DFT results

DFT (r2SCAN) gives CoPt6Ge (Fmmm) a number of electrons in occupied 4p states per Ge atom of 2.8 and a centre of gravity of the occupied Ge 4p states with respect to the Fermi energy of -5.25 eV. r²SCAN+rVV10 gives C8H10FeO4 (P-1) a number of electrons in occupied 3d states per Fe atom of 6.1, a Fe 3d-band center vs. VBM (occupied states) of -3.71 eV, a number of electrons in occupied 1s states per H atom of 0.7, a H 1s-band center vs. VBM (occupied states) of -6.45 eV, a number of electrons in occupied 2p states per C atom of 2.5 and a C 2p-band center vs. VBM (occupied states) of -6.63 eV. DFT (r2SCAN) predicts that MgRhSn4 (I4/mcm) has a number of electrons in occupied 4d states per Rh atom of 8.5, a centre of gravity of the occupied Rh 4d states with respect to the Fermi energy of -3.02 eV, a number of electrons in occupied 5s states per Sn atom of 1.6, a centre of gravity of the occupied Sn 5s states with respect to the Fermi energy of -7.36 eV, a number of electrons in occupied 5p states per Sn atom of 2.6 and a centre of gravity of the occupied Sn 5p states with respect to the Fermi energy of -3.65 eV. r²SCAN+rVV10 gives C13H15NO2 (P-1) a number of electrons in occupied 2p states per N atom of 3.2 and a N 2p-band center vs. VBM (occupied states) of -4.50 eV. DFT (r2SCAN) gives La6Mg23Ir (Fm-3m) a number of electrons in occupied 5d states per La atom of 2.7, a centre of gravity of the occupied La 5d states with respect to the Fermi energy of -1.50 eV, a number of electrons in occupied 4f states per La atom of 0.1, a centre of gravity of the occupied La 4f states with respect to the Fermi energy of -1.45 eV, a number of electrons in occupied 5d states per Ir atom of 7.9 and a centre of gravity of the occupied Ir 5d states with respect to the Fermi energy of -3.00 eV. DFT (r2SCAN) predicts that CaMg3Al2 (C2/m) has a number of electrons in occupied 3p states per Al atom of 3.3 and a centre of gravity of the occupied Al 3p states with respect to the Fermi energy of -2.05 eV. DFT (r2SCAN) predicts that Lu2Ge2O7 (P-1) has a number of electrons in occupied 4p states per Ge atom of 1.0, a Ge 4p-band center vs. VBM (occupied states) of -4.05 eV, a number of electrons in occupied 2p states per O atom of 5.0 and an O 2p-band center vs. VBM (occupied states) of -2.35 eV. DFT (r2SCAN) predicts that RbUSbO6 (Imma) has a number of electrons in occupied 5s states per Sb atom of 0.7, a Sb 5s-band center vs. VBM (occupied states) of -8.01 eV, a number of electrons in occupied 5p states per Sb atom of 1.0, a Sb 5p-band center vs. VBM (occupied states) of -4.63 eV, a number of electrons in occupied 2p states per O atom of 4.8 and an O 2p-band center vs. VBM (occupied states) of -2.26 eV. DFT (r2SCAN) predicts that La2MgZn4Si3 (P-4m2) has a number of electrons in occupied 5d states per La atom of 2.6, a centre of gravity of the occupied La 5d states with respect to the Fermi energy of -2.80 eV, a number of electrons in occupied 4f states per La atom of 0.2, a centre of gravity of the occupied La 4f states with respect to the Fermi energy of -1.98 eV, a number of electrons in occupied 3d states per Zn atom of 9.9 and a centre of gravity of the occupied Zn 3d states with respect to the Fermi energy of -8.14 eV. DFT (r2SCAN) gives Na4CdU3N8 (R-3m) a number of electrons in occupied 2p states per N atom of 3.9 and a N 2p-band center vs. VBM (occupied states) of -2.16 eV. r²SCAN+rVV10 gives GaNb2Te4 (C2/m) a number of electrons in occupied 4s states per Ga atom of 1.7, a centre of gravity of the occupied Ga 4s states with respect to the Fermi energy of -4.52 eV, a number of electrons in occupied 4p states per Ga atom of 1.4, a number of electrons in occupied 4d states per Nb atom of 4.3, a centre of gravity of the occupied Nb 4d states with respect to the Fermi energy of -2.11 eV and a number of electrons in occupied 5s states per Te atom of 1.7. DFT (r2SCAN) gives Au7Zn2Ga (C2/c) a number of electrons in occupied 4p states per Ga atom of 2.7 and a centre of gravity of the occupied Ga 4p states with respect to the Fermi energy of -4.29 eV. DFT (r2SCAN) gives SrCa3Pt (C2) a number of electrons in occupied 5d states per Pt atom of 9.6 and a centre of gravity of the occupied Pt 5d states with respect to the Fermi energy of -3.24 eV. r²SCAN+U predicts that BaGd2NiO5 (Immm) has a number of electrons in occupied 3d states per Ni atom of 8.2, a Ni 3d-band center vs. VBM (occupied states) of -2.91 eV, a number of electrons in occupied 2p states per O atom of 5.0 and an O 2p-band center vs. VBM (occupied states) of -2.38 eV. DFT (r2SCAN) predicts that Hf3Pd12Bi (P4/mmm) has a number of electrons in occupied 5d states per Hf atom of 2.7, a centre of gravity of the occupied Hf 5d states with respect to the Fermi energy of -3.70 eV, a number of electrons in occupied 4d states per Pd atom of 9.3, a centre of gravity of the occupied Pd 4d states with respect to the Fermi energy of -3.53 eV, a number of electrons in occupied 6s states per Bi atom of 1.7 and a centre of gravity of the occupied Bi 6s states with respect to the Fermi energy of -11.52 eV. DFT (r2SCAN) gives AgInW2O8 (P2/c) a number of electrons in occupied 4d states per Ag atom of 9.9, an Ag 4d-band center vs. VBM (occupied states) of -1.07 eV, a number of electrons in occupied 5s states per In atom of 0.5, an In 5s-band center vs. VBM (occupied states) of -6.29 eV, a number of electrons in occupied 5p states per In atom of 0.7 and an In 5p-band center vs. VBM (occupied states) of -4.79 eV.